Simulation summary

- InGa3As4 [Pm-3m]: HSE06 hybrid DFT theoretical band gap Eg 0.00 eV [experiment: In0.25Ga0.75As (alloy, F-43m): band gap = 1.18 eV (film, strained on GaAs, optical measurement)]
- FeCoZn(110) [I4mm], t_film = 10.1 Å: HISS (remark: doubtful: the cells may be in different spin or electronic states, so their differences needn't come from the stated change) maximum local spin moment 3.288 μ_B
- Ti4FeNi(101) [P4/mmm], t_film = 11.3 Å: OFR2 (remark: doubtful: it includes the strain energy of another functional's geometry) surface energy γ 2.45 J m-2
- SrYPb6 [Fm-3m]: LAK (remark: doubtful) DOS within ~0.4 eV of EF 0.414 states/eV per atom
- chalcopyrite CuGaS2 [I-42d], Ge substituting for S, 1 in 16: r2SCAN meta-GGA theoretical largest spacing between adjacent energy levels near the Fermi level 0.579 eV, theoretical E_LUMO − E_HOMO 0.000 eV [experiment: undoped CuGaS2 (I-42d): band gap = 2.33 eV]
- Zn3Cd3B2P2O14 [P1]: SevenNet-l3i5 (machine-learned potential) average volume per atom 12.6 Å^3/atom
- Ca3PtGa3Sn2 [P31m], In dopant on a Sn site (In_Sn), site fraction 1/6: r2SCAN meta-GGA substitution energy E_sub 0.51 eV
- Nb4W3 [Fmmm]: r2SCAN meta-GGA DOS within ~0.4 eV of EF 0.796 states/eV per atom
- YHf2N3 [C2/m], B dopant on a N site (B_N) (site 1 of 2), site fraction 1/15: HSE06 hybrid DFT (remark: doubtful) substitution energy E_sub 2.31 eV
- MgYCo3Cu [R3m]: DFT (PBEsol) net spin moment 0.52 μB/atom
- TaMoO4(100) [I41md], t_film = 6.9 Å: DFT (PBEsol) work function 4.96 eV
- HfSnS2Te2 [P2/m], sheet, 1 monolayer: HSE06+D3(BJ) (remark: doubtful: it includes the strain energy of another functional's geometry) heat of formation -0.63 eV per atom